Calculated properties

rVV10 run on wurtzite MgSe (space group P63mc), (11-20) surface, 10.5 Å film finished: conduction band minimum below the vacuum level = 3.6 eV